First-principles data

| Formula | Symmetry | System | Method | Remark | Result |
|---|---|---|---|---|---|
| MoSi2 | I4/mmm | Mo vacancy | r2SCAN | this method missed its lab check on diffusion in compounds; a lower path may exist; uses lower magnetic states in which it wasn't relaxed; may not be converged with the cell's size | activation energy for diffusion in the basal plane (formation + migration), stoichiometric crystal at 300 °C 8.25 eV; activation energy for diffusion along c (formation + migration), stoichiometric crystal at 300 °C 9.94 eV |
| the W adatom on Si-terminated C11b WSi2(001) | - | ideal cut, lowest-energy termination | RPBE | the same calculation in r2SCAN missed its lab check on pure metals' adatoms; its lowest form is W on Si's site plus Si adatom; a lower path may exist; this ideal face wouldn't be stable in equilibrium; may not be converged with the cell's size | sum of formation and migration energies for diffusion, stoichiometric composition at 300 °C 2.67 eV |